InGa4AlAs6 in P3m1 / DFT-r2SCAN / theoretical density: 5.082 g/cm3 / average distance from each atom to its closest neighbor: 2.472 Å / unit-cell parameter a: 4.046 Å / lattice constant c: 20.06 Å / average As-site bond length (4 nearest neighbors): 2.489 Å
Sn$_2$BiSbS$_5$ in R3m / DFT-HSE06 (remark: doubtful: the gap is so narrow that the bands may be crossed or inverted) / theoretical band gap: 0.09 eV
Ag$_2$GaAlS$_4$ in I-4 / PET-OMat-S+D3(BJ) (machine-learned potential) / minimum optical phonon frequency ω$_{min}$ at the Γ point (imaginary modes negative): 29.14 cm^-1 / Tr(κ$_L$)/3 at 300 K: 0.953 W m-1 K-1 / in-plane (⊥ c) lattice thermal conductivity at 300 K: 1.026 W m-1 K-1 / lattice contribution to the c-axis thermal conductivity at 300 K: 0.808 W m-1 K-1 / average lattice thermal conductivity of the isotopically pure crystal at 300 K: 0.956 W m-1 K-1
Pt$_4$Pd$_4$ZnAg in C2/m / DFT-HSE06 / DOS within ~0.4 eV of E$_F$: 0.796 states/eV per atom
Pt2CuGa in P4/mmm / AM05 / volume: 13.7 Å³/atom
Li$_2$SrO$_2$ in P-3m1 / DFT-PBEsol / conduction-band effective mass: 0.73 m0
1T-HfS$_2$, uniaxial strain ε = +3.6% along [1-100] / MS0 / theoretical minimum direct band gap: 1.940 eV
CsRbHfBr$_6$ in I-4 / DFT-r2SCAN (remark: doubtful) / total (electronic + ionic) dielectric constant: 7.7
FeNiP in P-62m / DFT-r2SCAN / unit-cell parameter a: 5.801 Å / lattice constant c: 3.426 Å / theoretical density: 7.261 g/cm3 / average distance from each atom to its closest neighbor: 2.258 Å
Ag2SiTe3 in Imm2 / DFT-PBEsol / bulk modulus: 50 GPa
Cd$_3$S$_2$Se in Immm / DFT-HSE06 / volume: 21.2 Å³/atom
TiCu2Zn in Fm-3m, on the lattice of ZrCu2Zn / DFT-PBEsol / bulk modulus: 85 GPa
LiNi$_3$ in Pm-3m / DFT-HSE06 / net magnetization: 0.46 Bohr magnetons per atom
YIn$_2$S$_3$ in P-3m1 / DFT-PBEsol / minimum optical phonon frequency ω$_{min}$ at the Γ point (imaginary modes negative): 20.58 cm^-1
Hf2ZrSiO8 in I-42m, on the lattice of Hf2ZrGeO8 / DFT-HSE06 / theoretical band gap: 5.81 eV
Pb$_2$ScNbO$_6$ in P4/mmm / DFT-HSE06 (remark: doubtful) / conduction-band effective mass: 0.46 m0
Ca$_6$Bi$_3$IBr$_2$ in C2/m / DFT-r2SCAN / volume: 34.1 Å³/atom
LiTiRuAs in F-43m / DFT (LDA) / minimum optical phonon frequency ω$_{min}$ at the Γ point (imaginary modes negative): 208.5 cm^-1
Be$_2$PN$_3$ in Cmc2$_1$, uniaxial strain ε = +0.75% along [001] / r²SCAN+D3(BJ)-ATM (remark: without LO-TO splitting) / highest optical phonon frequency at Γ: 1030 cm^-1
Lu$_2$Si$_2$S$_7$ in C2/m / N12 / theoretical minimum direct band gap: 2.174 eV
MoPAs in Cmc2$_1$, -0.75% equibiaxial strain in (001) / DFT-PBEsol / minimum optical phonon frequency ω$_{min}$ at the Γ point (imaginary modes negative): 146.7 cm^-1
LaPdCuGa in R3m / DFT-PBEsol / bulk modulus: 83 GPa
TaW$_4$Mo in P-3m1 / MACE-MPA-0 (machine-learned potential) / C$_{44}$: 149.3 GPa / VRH Poisson's ratio: 0.327 / longitudinal acoustic velocity (polycrystalline average): 5.486 km s⁻¹ / shear sound speed (polycrystalline): 2.784 km s⁻¹ / Debye characteristic temperature from elastic data: 366.1 K
Ag4ZnCuAl2 in Cmmm / DFT-HSE06 / minimum optical phonon frequency ω$_{min}$ at the Γ point (imaginary modes negative): 53.22 cm^-1